Computed values

r2SCAN predicts that the (0001) surface of Zr3N2 (R-3c) (7.8 Å film) has a density of states within about 0.2 eV of the Fermi energy of 0.460 states/eV per atom.
PBEsol gives a (100) film of LaAg2Zn2 (about 8 Å thick (on the ordered crystal's own axes), with Cu for the outermost Ag) (remark: doubtful) a density of states within about 0.2 eV of the Fermi energy of 0.623 states/eV per atom.
HSEsol gives the (110) surface of ScPdCuSn (F-43m) (6.8 Å film) a density of states within about 0.2 eV of the Fermi energy of 0.537 states/eV per atom.
PBEsol gives Ti2Co3Al2 (R3m) a density of states within about 0.2 eV of the Fermi energy of 1.023 states/eV per atom and a largest atomic spin magnetic moment of 0.718 μB.
HSE06 predicts that the LaPt (110) surface (Fm-3m) (16.8 Å thick layer) has a density of states within about 0.2 eV of the Fermi energy of 0.529 states/eV per atom.
r2SCAN+rVV10 gives the Co2ZnGe (110) surface (P4/mmm) (6.0 Å thick layer) a density of states within about 0.2 eV of the Fermi energy of 0.856 states/eV per atom.
vdW-DF3-opt2 gives Rh3CuGa4 (I4/mmm) a density of states within about 0.2 eV of the Fermi energy of 0.319 states/eV per atom.
rMS-RPBEl predicts that Mg4RhCu (I422) has a density of states within about 0.2 eV of the Fermi energy of 0.236 states/eV per atom.
PBEsol predicts that the Hf2Pt3Pd (110) surface (P4mm) (4.8 Å thick layer) (remark: doubtful) has a density of states within about 0.2 eV of the Fermi energy of 0.559 states/eV per atom.
r2SCAN gives the (100) surface of Ru5Pt4 (I4/mmm) (8.1 Å film) a density of states within about 0.2 eV of the Fermi energy of 1.129 states/eV per atom.
HSE06 gives the (100) surface of ZrRu2Si2 (I4/mmm) (4.1 Å film) a density of states within about 0.2 eV of the Fermi energy of 0.680 states/eV per atom.
r2SCAN gives the Sc3Ru2NiSn3 (10-10) surface (P-62m) (12.8 Å thick layer) a density of states within about 0.2 eV of the Fermi energy of 0.793 states/eV per atom.